Ir4Co (C2/m), neutral C interstitial, 30-atom cell, Co-rich; GGA-PBEsol (remark: doubtful: it relaxed to a cell whose proportions differ from the given one's by over 8%); formation enthalpy 1.7 eV
HgRbCsTe (#216), neutral Te on the Hg site (Te<sub>Hg</sub>), 32-atom cell, from the pure elements; r2SCAN meta-GGA; formation enthalpy 0.8 eV
TiZnO<sub>3</sub> (#2), neutral O vacancy (V<sub>O</sub>) (4-fold site), 30-atom cell, from the pure elements; AM05 (remark: doubtful: it includes the strain energy of another functional's geometry); formation enthalpy 4.8 eV
Co<sub>2</sub>Sc<sub>5</sub>As (#69), neutral Sc vacancy (V<sub>Sc</sub>) (9-fold site), 32-atom cell, from the pure elements; HSE06 hybrid DFT (remark: doubtful: it includes the strain energy of another functional's geometry); formation enthalpy 1.0 eV